First-principles data

[a dielectric-dependent hybrid + spin-orbit coupling] La₀.₅Bi₀.₅ScO₃–LaAl₀.₅Lu₀.₅O₃ heterointerface, (001) orientation, at the in-plane lattice constant of Sr₀.₅Pb₀.₅TiO₃: VBO (La₀.₅Bi₀.₅ScO₃ − LaAl₀.₅Lu₀.₅O₃) = 0.646 eV, calculated E_g(La₀.₅Bi₀.₅ScO₃) = 3.755 eV, calculated E_g(LaAl₀.₅Lu₀.₅O₃) = 6.629 eV
[a dielectric-dependent hybrid + spin-orbit coupling] CaZrO₃–AgNbO₃ heterointerface, (001) orientation, at the in-plane lattice constant of KTaO₃: VBO (CaZrO₃ − AgNbO₃) = -1.256 eV, calculated E_g(CaZrO₃) = 6.178 eV, calculated E_g(AgNbO₃) = 2.241 eV